Calculated properties

According to r²SCAN, the I_{C} defect in 4H-silicon carbide (P63mc, no. 186) (4H polytype, hexagonal (h) C site, charge +3) has a minimum principal value of the onsite force-constant tensor Φii of the iodine atom of 20.4 eV/Å², an I self-force constant in the principal direction of intermediate stiffness of 20.7 eV/Å² and an on-site spring constant k_max of iodine in the direction of greatest stiffness of 20.7 eV/Å².